{"compound": "monoclinic GeSi2N4", "space_group": "Pm", "method": "GGA-PBEsol", "CBM effective mass [m_e]": 0.42}
{"compound": "orthorhombic CaCdSSe", "space_group": "Pmm2", "method": "GGA-PBE", "CBM effective mass [m_e]": 0.23}